{"formula": "beta-trisilicon tetranitride", "sg": "P6₃/m", "case": "substitutional Re on the Si site, charge 0, spin 1/2, about Cs symmetry, nucleus: Re with 5 N at 1.89 to 2.58 Å, part of the defect and with the most spin", "xc": "PBEsol on HSE06 geometries", "remark": "transition-metal guests' couplings missed their lab check; the orbital term is left out, and may be large", "anisotropic ¹⁸⁷Re hyperfine constant b (A∥ = a + 2b) [MHz]": -206}
{"formula": "gallium(III) nitride (GaN)", "case": "substitutional Re on the Ga site, charge +1, spin 1/2, about Cs symmetry, nucleus: Re with 4 N at 1.93 to 2.04 Å, part of the defect and with the most spin", "xc": "PBEsol on HSE06 geometries", "remark": "transition-metal guests' couplings missed their lab check; the orbital term is left out, and may be large", "anisotropic ¹⁸⁷Re hyperfine constant b (A∥ = a + 2b) [MHz]": -205}
{"formula": "indium gallium zinc oxide (InGaZnO₄)", "sg": "P2/m", "case": "substitutional Re on the Ga site, Ga and Zn ordered in rows, charge +1, spin 3/2, about C1 symmetry, nucleus: Re with 5 O at 1.92 to 2.09 Å, part of the defect and with the most spin", "xc": "r2SCAN on HSE06 geometries", "remark": "transition-metal guests' couplings missed their lab check; the orbital term is left out, and may be large", "anisotropic ¹⁸⁷Re hyperfine constant b (A∥ = a + 2b) [MHz]": -22.7}
{"formula": "zinc(II) oxide (ZnO)", "case": "substitutional Re on the Zn site, charge +2, spin 3/2, about Cs symmetry, nucleus: Re with 5 O at 1.92 to 2.09 Å, part of the defect and with the most spin", "xc": "HSE06", "remark": "transition-metal guests' couplings missed their lab check; the orbital term is left out, and may be large", "anisotropic ¹⁸⁷Re hyperfine constant b (A∥ = a + 2b) [MHz]": -17.6}
{"formula": "magnesia (MgO)", "case": "substitutional Re on the Mg site, charge +3, spin 1, about D4h symmetry, nucleus: Re with 6 O at 1.95 to 2.02 Å, part of the defect and with the most spin", "xc": "r2SCAN on HSE06 geometries", "remark": "transition-metal guests' couplings missed their lab check; the orbital term is left out, and may be large", "anisotropic ¹⁸⁷Re hyperfine constant b (A∥ = a + 2b) [MHz]": 109}